formula & symmetry & system & expt. & functional & result \\
\hline
Hf$_2$TiRu$_3$Fe$_3$Si$_3$ & Imm2, no. 44 & - & - & GGA-PBEsol & heat of formation -0.71 eV atom⁻¹ \\
diyttrium trisulfide & R$\bar{3}$, no. 148 & at the lattice parameters of Sc$_2$S$_3$ & unstrained Y2S3 (monoclinic, P21/m): band gap = 2.58 eV & r2SCAN meta-GGA & calculated band gap 2.14 eV \\
PbHg4S4Se & R3m & - & - & PET-OMAD-S (machine-learned potential) & heat of formation -0.20 eV atom⁻¹ \\
Ag$_2$CuSiTe$_4$ & I$\bar{4}$2m, no. 121 & uniaxial strain ε = +2% along [001] & - & GGA-PBEsol & average DOS within approximately ±0.2 eV of the Fermi level 0.441 states/eV per atom; strain energy per atom 1.025 meV atom⁻¹; axial stress under uniaxial loading (tensile positive) 0.679 GPa \\